Computed values

Crystal  Symmetry  Functional  V/N [A^3/atom]
Sc5AgIn6  Immm  r²SCAN  22.0
orthorhombic MnCoGe  -  r²SCAN  13.0
Cu-Ag compound Cu$_{3}$Ag  P2$_{1}$/m, no. 11  r²SCAN  13.0
W-Pd compound WPd$_{12}$  Im$\bar{3}$, no. 204  r²SCAN  15.5
lithium lead vanadium chloride (Li$_{2}$PbVCl$_{6}$)  R3, no. 146  r²SCAN+U  22.7
Nb3Fe5Co3Al  P3m1  r²SCAN  13.1
As1 P5 Sc6  C2/m, no. 12  r²SCAN  19.1
CuPS  Pnma  r²SCAN  17.3
Ti-V-Ga compound Ti$_{4}$VGa$_{3}$  I4/mcm, no. 140  r²SCAN  15.8
lanthanum nickel germanide (LaNi$_{3}$Ge$_{2}$)  P6$_{3}$/mmc, no. 194  r²SCAN  16.2
titanium tin fluoride (TiSnF$_{6}$)  C2/m, no. 12  r²SCAN  17.5
Sc2Ni2Zn3  C2/m  r²SCAN  15.3
Ba-Au-Al-Sn compound BaAu$_{2}$AlSn  P4/nmm, no. 129  r²SCAN  24.5
Hf-Zr-Zn compound HfZr$_{4}$Zn  P4/mmm, no. 123  r²SCAN  21.6
BaHfIr  P4/nmm  r²SCAN  32.4
magnesium mercury zinc fluoride (MgHgZnF$_{6}$)  P$\bar{3}$1c, no. 163  r²SCAN  12.9
titanium iron germanide (TiFe$_{14}$Ge)  Cmmm, no. 65  r²SCAN  12.0
lead indium tantalum oxide (Pb$_{2}$InTaO$_{6}$)  C2/m, no. 12  r²SCAN  13.7
C$_{2}$H$_{6}$NiO$_{6}$  P2$_{1}$/c, no. 14  r²SCAN+U+rVV10  8.9
BaIrAuGa2  P4/mmm  r²SCAN  24.3
Ca3Mg11  Immm  r²SCAN  27.3
BaIr4Ge6  I-42m  r²SCAN  18.6
Cs2SnTeS2  C2/m  r²SCAN+rVV10  38.9
C$_{11}$H$_{10}$ClCuN$_{3}$O$_{2}$  P$\bar{1}$, no. 2  r²SCAN+rVV10  9.8